β-MoAg2O4
functional: an optimally tuned hybrid (PBE-based, with a spin-orbit correction)
calculated optimally tuned hybrid-functional separation between the lowest direct gap and the fundamental gap: 0.00 eV

KZnCO3F (P-6c2)
functional: an optimally tuned hybrid (PBE-based, with a spin-orbit correction)
calculated optimally tuned hybrid-functional separation between the lowest direct gap and the fundamental gap: 0.00 eV

TiGeO4 (Cmmm)
functional: an optimally tuned hybrid (PBE-based, with a spin-orbit correction)
calculated optimally tuned hybrid-functional separation between the lowest direct gap and the fundamental gap: 0.00 eV

HfCuRbS3 (Cmcm)
functional: an optimally tuned hybrid (PBE-based, with a spin-orbit correction)
calculated optimally tuned hybrid-functional separation between the lowest direct gap and the fundamental gap: 0.01 eV